Calculated properties

| Crystal | Space group | System | Method | Remark | Result |
|---|---|---|---|---|---|
| SnGe | P63/mmc | (11-20) surface, 6.2 Å film | GGA-PBE | - | average nearest-neighbor distance 2.824 angstrom; geometric slab thickness excluding atomic radii 4.289 angstrom; minimum distance between any two atoms 2.783 angstrom |
| AgCuAl2 | Pmmm | neutral vacancy on the aluminum sublattice (VAl), 32 atoms per supercell, pure elements as reference | GGA-PBEsol | - | E_form 0.3 eV |
| barium manganese arsenide (101) surface | I4/mmm | t_film = 7.5 Å | AM05 | not the ground state | magnetic moment 1.1 μB per atom |
| Pd3Mg3Sn2 | Pmm2 | - | GGA-PBE | - | density of electronic states g(E) within roughly 0.4 eV on either side of the Fermi level 0.317 states/eV per atom |